DFT results

crystal  space group  system  theory  remark  substitutional energy [eV]
AgSnBi  F-43m, No. 216  substitutional Hg on the Ag site, 1/8 substitution  HSE06  doubtful: it includes the strain energy of another functional's geometry  0.26
sulphotsumoite (Bi3Te2S)  -  substitutional Zn on the Bi site (next to 3 S), 1/18 substitution  r2SCAN  doubtful: it includes the strain energy of another functional's geometry  -0.14
Sc3RhGa3Si2  P31m  Zr substituting for Sc, 1 in 9  r2SCAN  -  0.33
Sb2AsS2  C2/m, No. 12  substitutional B on the As site, 1/6 substitution  HSE06+D3(BJ)  doubtful: it includes the strain energy of another functional's geometry  2.32
TaNi9Zn2  P4/mmm, No. 123  substitutional Mg on the Zn site, 1/8 substitution  r2SCAN  doubtful: it includes the strain energy of another functional's geometry  0.25
Fe5Co3Pt8  Pm  Ga substituting for Fe (site 3 of 5), 1 in 10  MACE-MPA-0 (machine-learned potential)  -  -0.63
hexagonal KLiSO4  -  substitutional P on the O site (2-fold site), 1/24 substitution  r2SCAN+rVV10  doubtful: it includes the strain energy of another functional's geometry  6.24
W6IrAl  Pm-3, No. 200  substitutional Sn on the Al site, 1/4 substitution  LDA  doubtful: it includes the strain energy of another functional's geometry  1.56
BaAgSb  P6_3/mmc, No. 194  substitutional Cd on the Ag site, 1/8 substitution  r2SCAN+rVV10  -  0.57
V2AlC MAX phase  -  substitutional Bi on the vanadium site, 1/16 substitution  AM05  doubtful: it includes the strain energy of another functional's geometry  6.30
W  Pm-3n, No. 223  substitutional La (14-fold site), 1/32 substitution  PBEsol  doubtful  4.48
Ga8P5As3  P1, No. 1  substitutional Ge on the As site (site 3 of 3), 1/6 substitution  r2SCAN  doubtful  1.45
YRh2NiB  P2/m  O substituting for B, 1 in 6  PBEsol  -  1.69
D022 VAl3  I4/mmm  Pb substituting for Al (site 1 of 2), 1 in 27  BEEF-vdW  -  2.74
CrPt4Cu3  C2/m  Pd substituting for Cu (next to 4 Cr and 8 Pt), 1 in 12  HSE06  doubtful: it includes the strain energy of another functional's geometry  0.19
MgNi4Ga3  R-3m  Si substituting for Ga (8-fold site), 1 in 12  PBEsol  -  -0.39
CaPdAl6  P4/mmm, No. 123  substitutional Cu on the Pd site, 1/4 substitution  PBEsol  -  1.50
YSc2Al3N6  P-3m1  S substituting for N (next to 6 Al), 1 in 24  PET-OMat-S (machine-learned potential)  -  1.09
Rh3S8  R-3, No. 148  substitutional Br on the S site (4-fold site), 1/24 substitution  HSE06  doubtful: it includes the strain energy of another functional's geometry  1.08
In2HgTe2  P-1, No. 2  substitutional Pb on the In site (next to 2 Hg and 4 Te), 1/12 substitution  PBEsol  -  0.09
ZrGa2-type TiAl2  -  substitutional Mn on the Al site (site 1 of 3), 1/24 substitution  HSE06  -  0.64
La6Pd13Zn4  Im-3m, No. 229  substitutional In on the Pd site (6-fold site), 1/26 substitution  PBEsol  -  1.68
MnCo3Ga4  P4/mmm  Ir substituting for Co (8-fold site), 1 in 12  PBEsol  -  0.06
KTlO2  R-3m, No. 166  substitutional S on the O site, 1/26 substitution  r2SCAN  -  1.68